compound; functional; remark; thermodynamic threshold (T = 0 K) [eV]
reaction SnOBr2(g) + e⁻ → SnBr2⁺(g) + O(g) + 2e⁻; CCSD(T)//ωB97X-D3(BJ); not checked against measurements; 12.03
CO⁺ + Ru(CO)3(N2) + 2e⁻ fragmentation channel of gas-phase Ru(CO)4(N2) under electron impact; PBE0-D3(BJ)//ωB97X-D3(BJ); not checked against measurements; 15.23
gas-phase DEA reaction CCl2I2 + e⁻ → CCl2I⁻ + I; r2SCAN-D4//ωB97X-D3(BJ); not checked against measurements; -0.73
ionizing collision of an electron with a free MoF(NH2) molecule producing Mo(NH2) + F⁺ + 2e; CCSD(T)//ωB97X-D3(BJ); "not checked against measurements; a structure keeps a stray imaginary mode"; 22.95